DFT results

* CuGeO$_{2}$ (space group No. 129): DFT-LDA DOS within ~0.2 eV of E$_{F}$ 0.270 states/eV per atom
* Nb-Mo-Pt compound NbMoPt$_{2}$ (space group No. 25): GGA-PBEsol DOS within ~0.2 eV of E$_{F}$ 0.516 states/eV per atom, mean magnitude of the group velocity on the Fermi surface 5.084 10⁵ m/s
* MoP$_{2}$ (molybdenum diphosphide) (space group No. 12), under +1.12% shear between [010] and [001]: optB88-vdW DOS within ~0.2 eV of E$_{F}$ 0.242 states/eV per atom
* Sb (antimony) (space group No. 141): DFT-LDA DOS within ~0.2 eV of E$_{F}$ 0.514 states/eV per atom, mean magnitude of the group velocity on the Fermi surface 14.32 10⁵ m/s
* Nb-Co-Cu compound NbCoCu (space group No. 74): r²SCAN DOS within ~0.2 eV of E$_{F}$ 0.981 states/eV per atom, spin polarisation near the Fermi level 4.99 %, largest atomic spin magnetic moment 1.413 μ_B
* Al$_{4}$C$_{2}$Si (space group No. 160): GGA-PBE DOS within ~0.2 eV of E$_{F}$ 0.343 states/eV per atom
* hafnium niobium nitride Hf$_{2}$NbN$_{3}$ (space group No. 164), +4.5% uniaxial strain parallel to [0001]: r2SCAN+rVV10 DOS within ~0.2 eV of E$_{F}$ 0.320 states/eV per atom
* KLaHfNbO$_{6}$ (space group No. 216), under 2.5 GPa: GGA-PBEsol DOS within ~0.2 eV of E$_{F}$ 0.245 states/eV per atom
* WVN2 (space group P3m1): PW91 DOS within ~0.2 eV of E$_{F}$ 0.829 states/eV per atom
* titanium chromium cobalt antimonide TiCrCo$_{2}$Sb$_{2}$ (space group No. 160), +1% uniaxial strain parallel to [11$\bar{2}$0]: vdW-DF DOS within ~0.2 eV of E$_{F}$ 0.518 states/eV per atom, spin polarisation near the Fermi level 99.77 %, largest atomic spin magnetic moment 2.469 μ_B
* WReSe4 (space group P-6m2): SCAN DOS within ~0.2 eV of E$_{F}$ 0.382 states/eV per atom, spin polarisation near the Fermi level 73.48 %, largest atomic spin magnetic moment 0.786 μ_B
* Ta-Nb-Ga compound Ta$_{3}$Nb$_{3}$Ga$_{4}$ (space group No. 38): GGA-PBE DOS within ~0.2 eV of E$_{F}$ 0.377 states/eV per atom